Simulation summary

1. a-InGaZnO₄ (cooling rate 3 K/ps), O atom (neighbours Ga at 1.94 Å (which has 5 O), Ga at 1.99 Å (5 O), In at 2.24 Å (5 O), In at 2.30 Å (6 O); 1.74 Å from the defect) at an O vacancy (charge +2; the missing O was bonded to 3 Ga; nearest metals Ga at 1.7 Å, Ga at 2.1 Å, Ga at 2.7 Å, Ga at 2.7 Å and In at 3.3 Å), 1 eV broadening, energy scale calibrated to ZnO's measured peak: LAK with a full core hole on r2SCAN geometries (remark: such values missed their lab check; a learned potential made the glass; includes a lasting rearrangement of the glass) photon energy at which the O K-edge absorption cross section first reaches 0.25 Mb 532.06 eV, E_centroid (O K-edge XAS, 528–548 eV) 538.83 eV, position of the 1st of 2 absorption peaks at the O K edge 533.8 eV, O K-edge NEXAFS peak energy (2nd peak out of 2) 539.7 eV